| formula | space group | case | theory | result |
|---|---|---|---|---|
| MgGd2Ge2 | P4/mbm | under uniaxial strain of +1.5% in the [001] direction | MACE-MPA-0 (machine-learned potential) | energy difference ΔE with respect to the unstrained lattice 1.921 meV per atom; applied uniaxial stress (σ > 0 for tension) 1.777 GPa |
| SnGe6SeTe6 | Cm | +4.5% uniaxial strain along [100], other dimensions held | PBEsol | hole eff. mass (directional harmonic avg.) 0.230 m_0 |
| YInAl2N4 | Cm | at the lattice parameters of YInGa2N4 | PBE | mean nearest-neighbor separation 2.089 Å; mean distance d_avg of the 5 nearest atoms from the Al site 2.141 Å |
| ZrWO5 | Amm2 | - | LDA | density ρ 6.024 g/cm3; mean nearest-neighbor separation 1.903 Å; length of lattice vector a 3.824 Å; unit cell dimension b 3.826 Å; c-axis length 13.38 Å; mean distance d_avg of the 6 nearest atoms from the Zr site 2.098 Å |